DFT results

free-standing HfO₂ slab (parent phase: tetragonal P42/nmc, orientation: (001), cation layers: 6), indexed on a 3.6 × 3.6 × 5.2 Å cell, with 4 H2O taken up on each face per 25 Å² cell by r2SCAN+rVV10 (remark: this method missed its lab check; the bare film is only metastable; it may have no barrier to the lower form; only metastable) → adsorption energy per H₂O relative to the bare film (negative if favorable) -1.060 eV
vacuum-separated ZrO₂ (100) slab containing 6 cation planes and constructed from the non-centrosymmetric orthorhombic structure (space group Pca2_1), polar axis c, with 1 × (O replaced by 2 Cl) on each face per 26 Å² cell by LDA on r2SCAN+rVV10 geometries (remark: not checked against measurements; the bare film is only metastable) → energy of the exchange reaction between the bare film and HCl, evolving H₂O, per O replaced by 2 Cl (negative if exothermic) -1.377 eV
vacuum-separated Hf₀.₅Zr₀.₅O₂ (111) slab containing 5 cation planes and constructed from the non-centrosymmetric orthorhombic structure (space group Pca2_1), polar axis c, Hf and Zr in alternate planes, with 1 × (O replaced by N on the positive face and H⁺ added on the negative face) per 45 Å² cell by one-shot HSE06 on r2SCAN+rVV10 orbitals and geometries (remark: not checked against measurements) → reaction energy ΔEr of the bare film with NH₃, releasing H₂O, per pair of charges placed on the faces (negative if exothermic) 0.531 eV